1. InGaAl₂S₆ (space group P-3m1, #164): SCAN volume 19.7 Å³ per atom
2. Ga3Al2P2Sb3 (space group Imm2): DFT (PBEsol) computed smallest direct gap 0.325 eV
3. HfSn₃C₄ (space group P-43m, #215): DFT (PBE) computed smallest direct gap 2.135 eV
4. WTi₃O₈ (space group Cm, #8), -2.4% biaxial strain in the (001) plane: MACE-MPA-0 (machine-learned potential) volume 12.0 Å³ per atom
5. clinopyroxene magnesium metagermanate: DFT (PBE) electron effective mass 0.35 electron masses
6. B₂NAs (space group P-4m2, #115), -1.5% uniaxial strain along [001]: HSEsol computed smallest direct gap 0.624 eV
7. Au₅Cl₃Br₂ (space group Immm, #71): r2SCAN meta-GGA density of states within about 0.2 eV of the Fermi level 0.168 states/eV per atom
8. GeSi9 (space group I-4m2), +1.6% uniaxial strain along [100]: DFT (PBE) hole mass (harmonic mean over directions) 0.207 m_e